DFT results

[DFT (r2SCAN)] Zr2Ni6Cu [C2/m, No. 12], (021) facet, nonmagnetic calculation: surface energy = 2.32 J/m^2